Calculated properties

We ran r2SCAN meta-GGA on S12TeY6 (R-3) and found that its mean Y Bader volume is 14.7 Å^3, its mean Te Bader volume is 17.9 Å^3 and its mean S Bader volume is 29.0 Å^3.
When Al4Rh5Ti (P4/mmm) is calculated with r2SCAN meta-GGA, the mean Ti Bader volume is 9.7 Å^3, the mean Rh Bader volume is 21.1 Å^3 and the mean Al Bader volume is 5.0 Å^3.
When Al4Mo (Cm) is calculated with r2SCAN meta-GGA, the mean Mo Bader volume is 30.6 Å^3 and the mean Al Bader volume is 12.1 Å^3.
We ran r2SCAN meta-GGA on SrSeO4 (I41/amd) and found that its mean Sr Bader volume is 16.5 Å^3, its mean Se Bader volume is 8.1 Å^3 and its mean O Bader volume is 17.1 Å^3.